First-principles data

- substitutional Fe on the Ga site plus added H near the a-SiO2/a-InGaZnO4 heterointerface (interface model 2), in the amorphous InGaZnO4, 4.1 Å away from interface 1: HISS (remark: one site in one model; not checked against measurements) binding energy (positive if bound) relative to a free H atom (charge +1 before and after) 5.36 eV, binding energy (positive if bound) relative to a free H atom (Fermi level at mid-gap of amorphous InGaZnO4) 4.28 eV, binding energy (positive if bound) relative to a free H atom (Fermi level at the CBM of amorphous InGaZnO4) 2.50 eV
- C_Si–H complex near the interface between SiO2 and the polar faces of 4H-SiC, 3.2 Å deep in 4H-SiC, interface 1, Si-face (0001) 4H-SiC/SiO2: HSE06 hybrid DFT (remark: one site in one model; not checked against measurements) binding energy (positive if bound) relative to a free H atom (charge -1 before and after) 3.29 eV, binding energy (positive if bound) relative to a free H atom (Fermi level at the CBM of 4H-SiC) 3.02 eV
- V_In–H complex near the a-HfO2/a-In3GaZn2O8 interface, in the amorphous In3GaZn2O8, 3.2 Å away from interface 1: HISS (remark: one site in one model; not checked against measurements) binding energy (positive if bound) relative to a free H atom (charge -1 before and after) 4.03 eV, binding energy (positive if bound) relative to a free H atom (charge -2 before and after) 5.37 eV, binding energy (positive if bound) relative to a free H atom (Fermi level at the CBM of amorphous In3GaZn2O8) 3.89 eV
- O vacancy with added H near the interface of SiO2 on Si(001) (model 2), in the silicon, 0.8 Å away from interface 1: HSE06 hybrid DFT (remark: one site in one model; not checked against measurements) binding energy (positive if bound) relative to a free H atom (Fermi level at the VBM of Si) 2.13 eV
- N dangling bond (backed by three Ga) with added H near the interface of Al2O3 on GaN(0001), 1.3 Å deep in GaN, interface 2, N-face (000-1) GaN/Al2O3: r2SCAN meta-GGA (remark: one site in one model; a lower structure may be missing; not checked against measurements) binding energy (positive if bound) relative to a free H atom (charge 0 before and after) 4.76 eV, binding energy (positive if bound) relative to a free H atom (Fermi level at the VBM of GaN) 4.76 eV, binding energy (positive if bound) relative to a free H atom (Fermi level at mid-gap of GaN) 4.40 eV, binding energy (positive if bound) relative to a free H atom (Fermi level at the CBM of GaN) 3.22 eV
- In-site Si complexed with added H near the boundary between amorphous Al2O3 and the (001) face of bixbyite In2O3, 3.7 Å inside the bixbyite In2O3 layer, measured from interface 1: HISS (remark: one site in one model; not checked against measurements) binding energy (positive if bound) relative to a free H atom (Fermi level at the VBM of bixbyite In2O3) 5.94 eV, binding energy (positive if bound) relative to a free H atom (Fermi level at mid-gap of bixbyite In2O3) 4.17 eV, binding energy (positive if bound) relative to a free H atom (Fermi level at the CBM of bixbyite In2O3) 2.40 eV
- V_O–H complex near the a-Al2O3/a-In3GaZn2O8 interface, in the amorphous Al2O3, 5.2 Å away from interface 1: r2SCAN meta-GGA (remark: one site in one model; a nearby site is lower; a lower state of another sort isn't counted; a lower structure may be missing; the passivant doesn't stay bonded at the defect; includes a wider rearrangement of the stack; not checked against measurements) binding energy (positive if bound) relative to a free H atom (Fermi level at the VBM of amorphous In3GaZn2O8) 4.98 eV, binding energy (positive if bound) relative to a free H atom (Fermi level at mid-gap of amorphous In3GaZn2O8) 4.39 eV, binding energy (positive if bound) relative to a free H atom (Fermi level at the CBM of amorphous In3GaZn2O8) 3.80 eV
- near-interface Si2O≡Si• center with added H in Al2O3/Si(001), bottom interface Si(001)/Al2O3, no. 2, 0.6 Å on the Si side: r2SCAN meta-GGA (remark: one site in one model; a lower structure may be missing; the same calculation in HSE06 missed its lab check) binding energy (positive if bound) relative to a free H atom (charge 0 before and after) 3.52 eV, binding energy (positive if bound) relative to a free H atom (Fermi level at the VBM of Si) 3.52 eV, binding energy (positive if bound) relative to a free H atom (Fermi level at mid-gap of Si) 3.42 eV, binding energy (positive if bound) relative to a free H atom (Fermi level at the CBM of Si) 3.04 eV
- W on Ga's site with added H near the interface of amorphous Al2O3 on amorphous InGa3Zn2O8, 6.3 Å into the amorphous InGa3Zn2O8 from interface 1: HISS (remark: one site in one model; includes a wider rearrangement of the stack; an unsure charge correction; not checked against measurements) binding energy (positive if bound) relative to a free H atom (charge +3 before and after) 4.63 eV, binding energy (positive if bound) relative to a free H atom (Fermi level at the VBM of amorphous InGa3Zn2O8) 7.34 eV, binding energy (positive if bound) relative to a free H atom (Fermi level at mid-gap of amorphous InGa3Zn2O8) 5.43 eV, binding energy (positive if bound) relative to a free H atom (Fermi level at the CBM of amorphous InGa3Zn2O8) 3.09 eV
- a Ga dangling bond (backed by two Sb and one O) with added H near the interface of Al2O3 on Ga-terminated GaSb(001), 0.0 Å into the GaSb from interface 1, the upper cation-terminated (001) face of GaSb against Al2O3: HSE06 hybrid DFT (remark: one site in one model; a lower structure may be missing; not checked against measurements) binding energy (positive if bound) relative to a free H atom (charge 0 before and after) 2.90 eV, binding energy (positive if bound) relative to a free H atom (Fermi level at the VBM of GaSb) 2.45 eV, binding energy (positive if bound) relative to a free H atom (Fermi level at mid-gap of GaSb) 2.73 eV, binding energy (positive if bound) relative to a free H atom (Fermi level at the CBM of GaSb) 2.63 eV
- Sn replacing Zn, plus added H, near the interface of an amorphous Al2O3 layer on amorphous InGaZn4O7, in the amorphous InGaZn4O7, 0.3 Å away from interface 1: r2SCAN meta-GGA (remark: one site in one model; not checked against measurements) binding energy (positive if bound) relative to a free H atom (charge +2 before and after) 2.37 eV, binding energy (positive if bound) relative to a free H atom (charge +1 before and after) 3.58 eV, binding energy (positive if bound) relative to a free H atom (Fermi level at the CBM of amorphous InGaZn4O7) 3.05 eV
- dangling bond on oxygen bridging two hafnium atoms, with hydrogen introduced, near the interface of an amorphous HfO2 film on a single layer of WSe2, in the amorphous HfO2, 1.0 Å away from interface 2: HSE06+D3(BJ) (remark: one site in one model; a lower structure may be missing; not checked against measurements) binding energy (positive if bound) relative to a free H atom (Fermi level at the VBM of monolayer WSe2) 4.05 eV, binding energy (positive if bound) relative to a free H atom (Fermi level at mid-gap of monolayer WSe2) 3.18 eV, binding energy (positive if bound) relative to a free H atom (Fermi level at the CBM of monolayer WSe2) 2.30 eV